{"formula": "wolfram", "sg": "Im-3m, #229", "case": "under a constant hydrostatic tension of 2 GPa, in tension along [100], other stresses relaxed, stress and strain counted from the hydrostatic state", "xc": "DFT (r2SCAN)", "volume change at 1% tensile strain [%]": 0.5, "volume change at 2.5% tensile strain [%]": 1.2, "volume change at 5% tensile strain [%]": 2.3, "volume change at 7.5% tensile strain [%]": 3.3, "volume change at 10% tensile strain [%]": 4.2, "volume change at 12.5% tensile strain [%]": 4.7}
{"formula": "gaseous PtH", "case": "name: platinum monohydride", "xc": "PBE0-D3(BJ)//ωB97X-D3(BJ)", "remark": "not checked against measurements; includes a large, rough spin-orbit shift", "electron affinity at the fixed neutral geometry [eV]": 1.29, "adiabatic EA [eV]": 1.30, "anion vertical electron detachment energy (VEDE) [eV]": 1.29}
{"formula": "CoCp2 adsorbed on Ru(0001), with a quarter layer of O in hcp hollows (2×2)", "case": "coverage 0.99 per nm², intact", "xc": "rev-vdW-DF2", "minimum C-Ru distance between adsorbate C and surface Ru [Å]": 2.27}
{"formula": "reaction Rh(hfac)* → Rh(CF3C(O)CC(CF3)O)* + H* on Rh(211)", "case": "hfac: hexafluoroacetylacetonate", "xc": "harmonic transition-state theory on optB88-vdW//rev-vdW-DF2", "remark": "the same calculation in rev-vdW-DF2 missed its lab check on barriers", "log10 k_fwd (s⁻¹) at 200 °C": 2.3, "log10 k_fwd (s⁻¹) at 300 °C": 4.2, "log10 k_fwd (s⁻¹) at 400 °C": 5.5, "log10 kb (s⁻¹ per site, unit coverages) at 300 °C": 3.2}
{"formula": "gas-phase dissociation SnMe3(NC4H8) → SnMe3 + NC4H8", "case": "ligand: pyrrolidino", "xc": "B2GP-PLYP-D3(BJ)//ωB97X-D3(BJ)", "remark": "not checked against measurements", "bond dissociation energy at 0 K [eV]": 2.76}
{"formula": "clean InP(110) surface", "case": "surface In atom (bonded to 2 P, and to 2 O of the adsorbate; 0.2 Å below the adsorbate-free surface's top heavy atom) beside reacted O3 (split into 3 × O (on In and P)), coverage 0.68 per nm²", "xc": "r2SCAN ΔSCF on r2SCAN+rVV10 geometries", "remark": "its lab check passed, but had no case like this; its calibration, in a metal, may not carry over; other products may be lower", "In 3d5/2 core-electron binding energy (CEBE) from the adsorbate-free substrate's vacuum level on a scale anchored to one measured line [eV]": 449.61}
{"formula": "[MoO(OH)(H₂O)₄]2+ in water", "case": "distorted octahedral, doublet", "xc": "B3LYP-D4/C-PCM with no outer waters", "highest ν_harm [cm⁻¹]": 3802}
{"formula": "4-atom Rh nanocluster on the CH₃-capped Si(111) surface, one CH₃ per top Si atom", "case": "lowest form found, unreacted with the surface", "xc": "HSE06+D3(BJ)//r2SCAN+rVV10", "remark": "the same calculation in r2SCAN+rVV10 missed its lab check; may include a change of the surface itself; an atom lies within the surface; includes the cost of raising sunken adatoms to the surface; rests on an intact structure that is metastable against reacting with the surface", "Eb/n relative to isolated adatoms (positive = attractive) [eV]": -2.10}